With GGA-PBEsol, we obtain for InAsO$_4$ (P3$_1$21, trigonal) an E$_f$ of -1.36 eV/atom. Measurements on InAsO4 (phase not stated) find a formation enthalpy of -233.8 kcal/mol (298 K).

Calculations on PtB (Cmcm, orthorhombic) with r²SCAN yield an E$_f$ of 0.11 eV/atom.

With r²SCAN, we obtain for IrSe$_2$ (C2/m, monoclinic) an E$_f$ of -0.39 eV/atom.

Calculations on L12 TiAl$_3$ (Pm$\bar{3}$m, cubic) with r²SCAN yield an E$_f$ of -0.41 eV/atom. Experimentally, TiAl3 (γ, I4/mmm) has a formation enthalpy of -142.3 kJ/mol, or -0.3687 eV/atom.

Calculations on ZnF$_2$ (P3$_1$21, trigonal) with r²SCAN yield an E$_f$ of -2.43 eV/atom. When ZnF2 (P42/mnm) is measured, the formation enthalpy is -764.4 kJ/mol, or -2.641 eV/atom (298 K, fluorine bomb calorimetry).

Calculations on CdGa$_2$Se$_2$S$_2$ (Fmm2, orthorhombic) with HSE06+D3 yield an E$_f$ of -0.75 eV/atom.

Calculations on CaThIr (P2$_1$/m, monoclinic) with r2SCAN+rVV10 yield an E$_f$ of -0.63 eV/atom.

Calculations on TiMo$_2$B$_6$ (R$\bar{3}$m, rhombohedral) with r²SCAN yield an E$_f$ of -0.59 eV/atom.